Be₃Zn₃TeSe₅ in Cm by PBEsol (remark: doubtful: it relaxed to a cell whose proportions differ from the given one's by over 8%) -> bulk modulus 67 GPa
CuYIn in P63/mmc by HISS -> bulk modulus 73 GPa